Calculated properties

TaMo7Ge4Si12 (P4/mmm), compare: mixture by PBEsol against the same mixture relaxed again -> PBEsol energy relative to the mixture of competing phases 7 meV atom⁻¹
monoclinic MnV₂O₇ (P2₁) by r2SCAN+U -> volume 14 Å3/atom
cubic FrPaO₃ (Pm-3m), (210) facet by r2SCAN+rVV10 -> surface energy γ 0.9 J/m²
monoclinic Zn₂Be₃Te₅ (C2), (10-2) facet by DFT (r2SCAN) -> ionisation energy 5.5 eV
rhombohedral Sc₂PS (R-3m) by r2SCAN+rVV10 -> net magnetic moment μ 0.0 μB/atom
orthorhombic LiBi₃O₈ (Immm), (101) facet by r2SCAN+rVV10 -> surface energy γ 0.7 J/m²
triclinic K₂SeS₄ (P-1) by HSE06+D3 -> theoretical E_gap 2.1 eV
hexagonal Hf₃Zr₂Pb₂B₈ (P-6m2) by DFT (r2SCAN) -> theoretical E_gap 0.0 eV
monoclinic PbCu₄Co₆Mn₂O₁₆ (C2/m) by r2SCAN+U -> theoretical E_g (direct) 1.74 eV
monoclinic Ti₄Os₅Ge (C2/m) by DFT (r2SCAN) -> volume 14 Å3/atom
tetragonal RuSi₂O₆ (P4₂/mnm), neutral V_O, μ_O at the O-rich limit by DFT (r2SCAN) -> E_f 4.6 eV
KLaMgTeO6 (Pc) by DFT (r2SCAN) -> heat of formation -2.4 eV per atom
monoclinic Na₂₃In(CN₂)₁₂ (Cm) by DD-r2SCANH with spin-orbit coupling -> theoretical E_gap 5.2 eV
tetragonal Y₂MgNi₂ (P4/mbm) by DFT (PBEsol) -> volume 20 Å3/atom
monoclinic ScZr₁₁N₁₆ (Cm) by DFT (r2SCAN) -> density 5.57 g cm⁻³, energy above the lowest-energy combination of other phases 76 meV atom⁻¹, E_coh per atom 6.85 eV per atom, density of states at the Fermi level 0.29 per eV per atom
monoclinic Sr₃IrO₆ (P2₁/c) by r2SCAN+rVV10 -> crystal elongation from the Wulff construction 1.02, Wulff area ratio A_{hkl}/A_total for the dominant form 21 %, Wulff-shape surface energy Σγ_hkl A_hkl/ΣA_hkl 1.29 J/m², formation energy of a 5 nm nanoparticle -2.196 eV per atom, Wulff crystal sphericity 0.95
hexagonal YPd₂Al₃ (P6/mmm) by DFT (r2SCAN) -> net magnetic moment μ 0.0 μB/atom
triclinic Sc₄Sn₃O₁₂ (P-1) by derived from a search for surface states (r2SCAN) -> bulk bandgap retention at the surface with a semilocal functional 91 %
orthorhombic BaCaSiO₄ (Pnma) by the study of doping limits (r2SCAN, against HSE06's band edges) -> p-type pinning energy relative to the VBM 0.67 eV, n-type dopability limit below the conduction-band minimum (CBM) 0.11 eV
trigonal GeNF (P-3m1), scheme: MBD-FI, parts: layers by HSE06+TS -> HSE06+TS exfoliation energy 21.0 meV/Å^2
tetragonal MgAl₂SnN₄ (I-4), (100) facet by DFT (r2SCAN) -> surface energy γ 3.0 J/m²
orthorhombic NbPdTe₅ (Cmcm), neutral V_Nb, μ_Nb at the Nb-rich limit by r2SCAN+rVV10 -> E_f 4.3 eV
FeAlO3 (R-3), (0001) surface, slab: large by the study of adsorption in HSE06 (starting from r2SCAN's structures) -> ΔE_ads(OH) at the HSE06 level 1.33 eV
triclinic Hf₇WO₁₆ (P1), (001) facet by DFT (r2SCAN) (remark: may be polar) -> surface energy γ 1.5 J/m²